Simulation summary

a-In-Ga-O (cation ratio In:Ga = 3:1), In atom (bonded to 6 O; to 5 O without the defect; 3.92 Å from the defect) at an O vacancy holding two H (charge +2; as one H on metal and a hydroxyl; the missing O was bonded to 4 In; nearest metals In at 2.2 Å, In at 2.2 Å, In at 2.2 Å, In at 2.7 Å and In at 3.8 Å)
functional: LAK on r2SCAN geometries
remark: such values missed their lab check, which had only other elements; a learned potential made the glass; the sign means little, as η is near 1
¹¹⁵In quadrupole coupling C_Q (eQV_zz/h): -297 MHz

amorphous In-Zn oxide (In:Zn = 5:1), In atom (bonded to 6 O; to 5 O without the defect; 2.75 Å from the defect) at interstitial H (charge +1; as a hydroxyl; nearest metals Zn at 2.4 Å, In at 2.6 Å, Zn at 2.7 Å, In at 2.7 Å and In at 2.8 Å)
functional: r²SCAN
remark: such values missed their lab check, which had only other elements; a learned potential made the glass
¹¹⁵In quadrupole coupling C_Q (eQV_zz/h): -238 MHz
EFG asymmetry parameter η: 0.63

amorphous In-Ga oxide (In:Ga = 2:1), In atom (bonded to 5 O; 3.54 Å from the defect) at an O vacancy holding one H (charge +1; as H on metal; the missing O was bonded to 2 In and 1 Ga; nearest metals Ga at 1.9 Å, In at 2.1 Å, In at 2.2 Å, In at 3.4 Å and In at 3.6 Å)
functional: r²SCAN
remark: such values missed their lab check, which had only other elements; a learned potential made the glass
¹¹⁵In quadrupole coupling C_Q (eQV_zz/h): -172 MHz
EFG asymmetry parameter η: 0.48